DFT results

LDA run on orthorhombic Ge2TeSe [Pmc2_1, No. 26], 2D sheet, 2 layers (remark: doubtful: the cells may differ in a second way, such as a distortion that only some of them made, so their differences needn't come from the stated change) finished: calculated E_g = 0.50 eV